{"compound": "lithium holmium tungsten oxide (LiHoW₂O₈)", "space_group": "P2/c", "method": "HSE", "remark": "4f levels left out", "calculated energy band gap [eV]": 5.08}
{"compound": "CaKAsTe₃", "space_group": "P2₁/c", "system": "(100) slab", "method": "r2SCAN+rVV10", "VBM depth below vacuum [eV]": 4.00}
{"compound": "Zr₄CN", "space_group": "Imma", "method": "r²SCAN", "modulus of elasticity in shear [GPa]": 54, "Young's modulus E [GPa]": 143}
{"compound": "Ba₂SeO₅", "space_group": "I4mm", "method": "r2SCAN+rVV10", "density ρ [g/cm^3]": 5.35, "decomposition energy (negative if stable) [meV per atom]": 39, "energy of cohesion [eV per atom]": 4.80}
{"compound": "ScTi", "space_group": "P-6m2", "system": "(20-21) surface", "method": "r2SCAN+rVV10", "surface energy per unit area [J/m²]": 1.60}
{"compound": "manganese molybdenum nitride (MnMoN₂)", "space_group": "Pbcm", "system": "(110) slab", "method": "r²SCAN", "surface energy per unit area [J/m²]": 2.33}
{"compound": "cadmium palladium oxide (Cd₆PdO₈)", "space_group": "Fm3̄m", "method": "r2SCAN+rVV10", "cell volume per atom [Å³/atom]": 13.3}
{"compound": "lanthanum tritelluride (LaTe₃)", "space_group": "Cmcm", "method": "optB86b-vdW", "net magnetic moment μ [μ_B/atom]": 0.00}